First-principles data

transition-state theory on HSE06-D3(BJ)//r²SCAN+rVV10 with a ωB97M-V cluster correction gives the etch step (*Si)3Si• + CF4(g) → (*Si)3SiF + CF3(g) (the dangling bond taking F from CF4) on F-terminated Si(111) with one F per top-layer Si atom (cell area 1.15 nm²) (remark: r2SCAN+rVV10 missed its lab check on barriers; semilocal DFT tends to lower or remove radicals' barriers) a log10 of the rate of crossing the barrier in s⁻¹ (from the gas at 1 Torr, per free site, 25 °C) of -20.7, a log10 of the rate of crossing the barrier in s⁻¹ (from the gas at 1 Torr, per free site, 250 °C) of -10.3, a log10 of the rate of crossing the barrier in s⁻¹ (from the gas at 1 Torr, per free site, 600 °C) of -4.5 and a log10 of the rate constant of crossing the barrier in s⁻¹ (from the adsorbed state, 25 °C) of -12.0.
transition-state theory on r²SCAN+rVV10 predicts that the etch step (*O)SiF3 + CF4(g) → *OCF3 + SiF4(g) (CF4 breaking the last Si-O back bond; once the site has reacted with 1 HF) on non-crystalline SiO2 bearing 4.1 fluorine atoms per nm² (Si site, reactant r(Si-F) = 1.56, 1.57, 1.57 Å and r(Si-O) = 1.61 Å, rupture of the 1.61 Å bond, A_cell = 1.45 nm²) (remark: this method missed its lab check on barriers; one patch of a glass that a learned potential made; one site of one small amorphous model; the surface is metastable, as it has a lower form) has a log10 of the rate of crossing the barrier in s⁻¹ (from the gas at 1 Torr, per free site, 25 °C) of -45.8, a log10 of the rate of crossing the barrier in s⁻¹ (from the gas at 1 Torr, per free site, 250 °C) of -25.5, a log10 of the rate of crossing the barrier in s⁻¹ (from the gas at 1 Torr, per free site, 600 °C) of -14.5, a log10 of the rate constant of crossing the barrier in s⁻¹ (from the adsorbed state, 25 °C) of -38.3 and a log10 of the rate constant of crossing the barrier in s⁻¹ (from the adsorbed state, 250 °C) of -17.0.